compound	symmetry	case	theory	remark	result
Heusler MnCo2Si	-	dilute S impurity	DFT (r2SCAN)	it replaces Si; with a chemical potential of -1.51 eV for the replaced atom	dissolution energy from the elemental solute 0.61 eV
rock-salt YAs	Fm-3m	dilute Mo solute	DFT (r2SCAN)	it replaces Y; with a chemical potential of -3.63 eV for the replaced atom	dissolution energy from the elemental solute 0.95 eV
cubic Al2Ru3La5	#199	dilute Ta impurity	DFT (r2SCAN)	it replaces Al; with a chemical potential of -1.09 eV for the replaced atom	dissolution energy from the elemental solute 0.82 eV
AlB2-type YSi2	-	dilute Sc impurity	DFT (r2SCAN)	it replaces Y; with a chemical potential of -1.93 eV for the replaced atom	dissolution energy from the elemental solute -1.24 eV
D88 Zr5Si3	-	dilute Bi impurity	DFT (r2SCAN)	it replaces Si; with a chemical potential of -1.84 eV for the replaced atom	dissolution energy from the elemental solute -0.37 eV
WRu3	P-6m2	dilute Mn solute	DFT (r2SCAN)	it replaces W; with a chemical potential of 0.0 eV for the replaced atom	dissolution energy from the elemental solute -0.27 eV
Nb2PdS6	C2/m	dilute F solute on S's site	r2SCAN+rVV10	with a chemical potential of -0.32 eV for the replaced atom	dissolution energy from the elemental solute -2.89 eV
Cu3Ti-type SnCu3	-	dilute Hf impurity	DFT (r2SCAN)	it replaces Sn; with a chemical potential of 0.0 eV for the replaced atom	dissolution energy from the elemental solute -0.13 eV
Nb5Te4	I4/m	dilute Si solute	DFT (r2SCAN)	it replaces Te; with a chemical potential of -1.03 eV for the replaced atom	dissolution energy from the elemental solute -1.01 eV
orthorhombic IrRu3O8	#71	dilute Cu impurity	DFT (r2SCAN)	it replaces Ir; with a chemical potential of -0.73 eV for the replaced atom	dissolution energy from the elemental solute 0.38 eV
hexagonal close-packed Ru	-	dilute Co impurity	DFT (r2SCAN)	it replaces Ru	dissolution energy from the elemental solute 0.62 eV; ΔH_soln (at solute saturation) 0.62 eV; volume change of the host lattice -2.3 Å³ per solute atom; solute magnetic moment 1.6 μ_B
rutile-type RuO2	-	dilute Ir impurity	DFT (r2SCAN)	it replaces Ru; with a chemical potential of -1.38 eV for the replaced atom	dissolution energy from the elemental solute -0.71 eV
tetragonal FeSi2	-	dilute Hf impurity	DFT (r2SCAN)	it replaces Si; with a chemical potential of -0.09 eV for the replaced atom	dissolution energy from the elemental solute 0.85 eV
tetragonal Ru2DySi2	#139	dilute boron replacing silicon	DFT (r2SCAN)	with a chemical potential of -1.92 eV for the replaced atom	dissolution energy from the elemental solute -0.50 eV
1T-VS2	P-3m1	dilute O solute on S's site	r2SCAN+rVV10	with a chemical potential of -0.06 eV for the replaced atom	dissolution energy from the elemental solute -2.03 eV
tetragonal ordered InSb0.5As0.5	#115	dilute Mn impurity	r2SCAN+rVV10	it replaces In; with a chemical potential of -0.4 eV for the replaced atom	dissolution energy from the elemental solute 0.26 eV